DFT results

Cu2HgSiS4 (Pmn21) was studied in r2SCAN, where its density equals 5.23 g/cm³, its energy above competing phases equals -2 meV/atom and its cohesive energy equals 3.59 eV/atom. When it is measured, the density is 5.2271 g/cm³ (orthorhombic, X-ray density).
Within HSEsol, BaAgSF (P4/nmm) is found to have a net magnetic moment of 0.00 μB per atom.
Within r²SCAN+rVV10, Hᵢ in Sc₆Sb₅Te (C2/m) is found to have a binding energy of one added H atom of -0.86 eV, a volume that one added H atom takes up of 4.6 Å³ and a change of the cell's net moment with one H atom added of 0.00 μB.
MgZn2Te3 (Cc) was studied in HSE06+D3, where its theoretical least direct gap equals 2.74 eV, its theoretical band gap with spin-orbit coupling equals 2.44 eV, its density equals 5.13 g/cm³ and its energy above competing phases equals 35 meV/atom.
CsZnP (cesium zinc phosphide) (P4/nmm) was studied in r2SCAN, where its net magnetic moment equals 0.00 μB per atom.
Within DD-r²SCANH with spin-orbit coupling, LaGaTeO₆ (P3̄1c) is found to have an excess of the least direct gap over the band gap by DD-r2SCANH of 0.05 eV.
The (100) facet of Cu₂GaAlTe₄ (copper gallium aluminum telluride) (I4̄) was studied in the study of adsorption in HSE06+D4 (starting from r²SCAN+rVV10's structures), where its adsorption energy of H by HSE06+D4 equals -0.55 eV.
LaTaN3 (P21/c) was studied in r2SCAN, where its formation energy equals -1.37 eV per atom.
Within r2SCAN, ZrGeTe₃ (Pnma) is found to have a theoretical band gap of 0.21 eV.
ScRuGa₃ intermetallic (Pm3̄m) was studied in r2SCAN, where its volume equals 16.0 Å³ per atom.
Ti₅Nb intermetallic (Cm) was studied in r2SCAN, where its net magnetic moment equals 0.00 μB per atom.
Within RPA, on RPBE's structures, the (001) facet of Y₂Sc₃Rh₂ intermetallic (C2/m) is found to have an adsorption energy of OH in the RPA of -2.72 eV, an adsorption energy of O in the RPA of -3.62 eV and an adsorption energy of O less that of OH in the RPA of -0.90 eV.